According to PBE+D3, BiAsN2F2 [C2/c] (sheared by +4.5% between the [001] and [010] axes) (remark: doubtful: the k-points may have missed a band edge, or a crossing of bands) has a hole mass (harmonic mean over directions) of 0.738 m_e. According to PBEsol, 4H-SiC [P63mc] has a hole mass (harmonic mean over directions) of 0.620 m_e. Experimentally, SiC (P63mc) has a hole mass of 1 m_e (4H, density-of-states). At the PBEsol level, ZnGeO3 [R3c] (fixed ZnSnO3 cell) (remark: doubtful) shows a hole mass (harmonic mean over directions) of 2.251 m_e. At the r2SCAN+D3(BJ) level, H12CuPbN2O6 [P-1] (remark: doubtful) shows a hole mass (harmonic mean over directions) of 3.290 m_e. At the r2SCAN level, alpha-KBH4 [F-43m] (+1% [110] uniaxial strain) shows a hole mass (harmonic mean over directions) of 1.579 m_e, an energy relative to the unstrained cell of 0.044 meV/atom and a uniaxial stress, positive in tension of 0.239 GPa. At the LDA level, GaAlYN3 [P3m1] shows a hole mass (harmonic mean over directions) of 0.582 m_e. According to optB88-vdW, NbTaLi2O6 [R3] (-2% [0001] uniaxial strain) (remark: doubtful) has a hole mass (harmonic mean over directions) of 2.411 m_e. At the GFN1-xTB (tight binding) level, AlB3N4 [P3m1] (-1% biaxial strain in the (11-20) plane) (remark: doubtful) shows a hole mass (harmonic mean over directions) of 2.454 m_e. At the PBEsol level, NaAuBr2 [R-3m] shows a hole mass (harmonic mean over directions) of 0.898 m_e. At the PBEsol level, a 2D slab of ordered WS1.5Se0.5 shows a hole mass (harmonic mean over directions) of 0.427 m_e. At the optB88-vdW level, GeO [Pnma] shows a hole mass (harmonic mean over directions) of 0.576 m_e. At the LAK level, ordered Mg0.5Zn0.5Se [P-4m2] (biaxially strained by +1% in the (100) plane) shows a hole mass (harmonic mean over directions) of 0.451 m_e, an energy relative to the unstrained cell of 1.783 meV/atom and a mean in-plane stress, positive in tension of 1.111 GPa. According to PBEsol, CdCaAsI [Pmm2] (remark: doubtful) has a hole mass (harmonic mean over directions) of 1.830 m_e. According to PBE, Na2YAuCl6 [Fm-3m] (at 4 GPa) has a hole mass (harmonic mean over directions) of 0.687 m_e. At the vdW-DF-C09 level, ordered AlTe0.5Se0.5 [P63mc] shows a hole mass (harmonic mean over directions) of 0.311 m_e. According to PW91, In3Sc2YN6 [C2/m] ((010) plane strained biaxially by +1.5%, remaining dimensions unchanged) (remark: doubtful) has a hole mass (harmonic mean over directions) of 0.573 m_e. According to PBEsol, Zn2CdMgSi2O8 [C2] (biaxially strained by -1% in the (010) plane) (remark: doubtful) has a hole mass (harmonic mean over directions) of 2.916 m_e. At the PBEsol level, PbSnSi2O8 [Imm2] shows a hole mass (harmonic mean over directions) of 1.479 m_e. According to PBE, Sr2ZrTiO6 [I4/m] (+1.5% biaxial strain in the (110) plane) (remark: doubtful) has a hole mass (harmonic mean over directions) of 2.104 m_e. According to LDA, Ta3Al3N8 [P-6] (at p = 10 GPa) (remark: doubtful) has a hole mass (harmonic mean over directions) of 1.404 m_e. At the PBE level, YGaP2 [P3m1] shows a hole mass (harmonic mean over directions) of 1.566 m_e, an elastic constant C11 of 76.92 GPa, an elastic constant C12 of 34.30 GPa, an elastic constant C13 of 43.67 GPa and an elastic constant C33 of 108.0 GPa. At the PBE level, GaAl4P5 [Imm2] shows a hole mass (harmonic mean over directions) of 0.319 m_e. At the r2SCAN level, ordered In0.5Al0.5N [P3m1] shows a hole mass (harmonic mean over directions) of 0.492 m_e. According to PBEsol, La2Zr2O7 [Fd-3m] (-0.5% uniaxial strain along [111]) (remark: doubtful) has a hole mass (harmonic mean over directions) of 0.803 m_e.